DFT results

We ran HSE06+D3(BJ) on zinc blende beryllium sulfide and found that its theoretical E_g (direct) is 6.858 eV.
We ran PET-OMAD-S (machine-learned potential) on Zn3MgS3Se in Amm2, #38 and found that its volume is 20.8 A^3/atom.
We ran PET-MAD-S 1.6 (machine-learned potential) on Ag2In2Zr2Te5Se in Pm and found that its volume is 29.1 A^3/atom.
We ran WC on Ga2TeSSe in Cc, #9 and found that its enthalpy of formation is -0.48 eV atom⁻¹.
When 3R-molybdenum disulfide (at p = 1 GPa) is calculated with GFN1-xTB (tight binding) (remark: doubtful: it relaxed to a cell whose proportions differ from the given one's by over 8%), the theoretical E_g is 1.09 eV.
When unstrained GeTe (R3m) is measured, the thermal conductivity is 8 W/(m K) (300 K) and the thermal conductivity is 4.4 W/(m K). We ran PET-MAD-S 1.6 (machine-learned potential) on α-germanium telluride (ε_biax = -0.5% in the (0001) plane) and found that its directionally averaged lattice thermal conductivity κ_L at 300 K is 4.144 W/(m·K), its basal-plane (⊥ c) lattice thermal conductivity at T = 300 K is 4.928 W/(m·K), its lattice thermal conductivity in the c direction at 300 K is 2.577 W/(m·K) and its average κ_L at 300 K (isotopically pure) is 4.285 W/(m·K).
When unstrained Y2C (R-3m) is measured, the band gap is 0 eV (metallic, no gap). We ran DFT-LDA on diyttrium carbide electride (ε_biax = +0.8% in the (0001) plane) and found that its theoretical E_g is 0.00 eV.
When In4N3P in Pm, #6 is calculated with r2SCAN meta-GGA, the lowest ω_opt(Γ) (< 0 if imaginary) is 62.91 cm^-1.
When Ir2RuW in P4/mmm, #123 is calculated with PET-OMat-S (machine-learned potential), the bulk modulus K is 326 GPa.
When Rb2NaCaF6 in Fm-3m is calculated with DFT (PBEsol), the volume is 17.4 A^3/atom.
When CuIrTa in Cmcm, #63 is calculated with r2SCAN meta-GGA, the volume is 15.1 A^3/atom.
We ran DFT (PBEsol) on NiPt3Al8 in Pm-3m and found that its lowest ω_opt(Γ) (< 0 if imaginary) is 104.8 cm^-1.
We ran HSE06 hybrid DFT on Cd4MgO5 in I4/m, #87 (ε_biax = -2% in the (100) plane) and found that its c is 4.528 angstrom, its crystallographic density D_x is 7.579 g/cm3, its nearest-neighbor distance averaged over all atoms is 2.204 angstrom, its minimum first-shell coordination distance d_min of O is 2.127 angstrom, its d_max from O to its first coordination shell is 2.546 angstrom and its lattice strain Δd/d_0 of the (100) planes is 2.247 %.
We ran MS2 on Cs2NaZnF6 in Fm-3m (at 4 GPa) and found that its volume is 15.5 A^3/atom.
We ran r2SCAN+D3(BJ) on sulfur dioxide in P212121, #19 (at p = 2 GPa) (remark: doubtful) and found that its c is 8.267 angstrom and its relative volume change is -12.94 %.
When Ga2InAs2Sb in P3m1, #156 is calculated with DFT (PBEsol), the elastic tensor component C44 is 25.50 GPa, the polycrystalline Poisson's ratio ν (Hill average) is 0.273, the empirically predicted hardness H_V is 4.470 GPa, the longitudinal acoustic velocity (polycrystalline average) is 4.151 km s⁻¹, the v_t (polycrystal) is 2.321 km s⁻¹ and the θ_D from elastic constants is 258.1 K.